{"formula": "L10 CdPt", "xc": "DFT-r2SCAN", "ρ [g/cc]": 15.00, "ΔE vs. competing phases [meV/atom]": -55, "energy of cohesion [eV/atom]": 3.77, "density of states at the Fermi energy [per eV per atom]": 0.25}
{"formula": "orthorhombic GaHf₃C", "sg": "Cmcm", "xc": "r2SCAN, for its lowest face", "surface energy γ [J/m²]": 2.03, "work function [eV]": 4.00}
{"formula": "tetragonal BiSn₈Be₇As₁₆", "sg": "I4̄", "xc": "DFT-r2SCAN", "calculated bandgap energy [eV]": 0.0}
{"formula": "tetragonal Mo₄Ta₃", "sg": "I4/mmm", "case": "(107) facet", "xc": "DFT-r2SCAN", "E_surf [J/m²]": 3.0}
{"formula": "Lu2FeC4", "sg": "Ibam", "xc": "r2SCAN+rVV10", "ρ [g/cc]": 9.04, "ΔE vs. competing phases [meV/atom]": -2, "energy of cohesion [eV/atom]": 6.80, "density of states at the Fermi energy [per eV per atom]": 0.02}
{"formula": "HgZnSe2", "sg": "R3m", "xc": "rev-vdW-DF2", "E_form [eV/atom]": -0.4}
{"formula": "1T-TiSe₂", "sg": "P3̄m1", "xc": "r2SCAN+D4", "modulus of rigidity [GPa]": 23, "modulus of elasticity in tension [GPa]": 57}
{"formula": "hexagonal Zr₂Sc₃Sb₃", "sg": "P6₃/mcm", "case": "(101̄0) facet", "xc": "DFT-r2SCAN", "E_surf [J/m²]": 1.2}
{"formula": "Al2SbAs", "sg": "I-42d", "case": "(211) surface", "xc": "r2SCAN+rVV10", "E_surf [J/m²]": 0.9}
{"formula": "orthorhombic HgTmKS₃", "sg": "Cmcm", "xc": "DFT-HSE06", "remark": "4f levels left out", "calculated direct gap E_g^dir [eV]": 2.95, "calculated energy gap including spin-orbit interaction [eV]": 2.90}
{"formula": "trigonal Ti₂ScN₃", "sg": "P3̄m1", "case": "(011̄2) facet", "xc": "the study of adsorption in HSE06+D4 (starting from r2SCAN's structures)", "Cl adsorption energy (HSE06+D4) [eV]": -1.988}
{"formula": "triclinic Co₇Sr₁₆GeTe₈O₄₈", "sg": "P1̄", "xc": "r2SCAN+U", "remark": "the magnetic order is undecided", "site magnetic moment (max.) [Bohr magnetons]": 2.62, "magnetic polarization J [T]": 0.03, "lowest energy among non-FM spin configurations, referenced to FM [meV per magnetic atom]": -12}